DFT results

InGa4P3Sb2 (R3m), +3% biaxial strain in the (0001) plane by PET-OMAD-S+D3(BJ) (machine-learned potential) => volume 25 Å³/atom
Cu2HgGeSe2Te2 (Fmm2), +0.8% biaxial strain in the (010) plane by HSE06 => volume 26 Å³/atom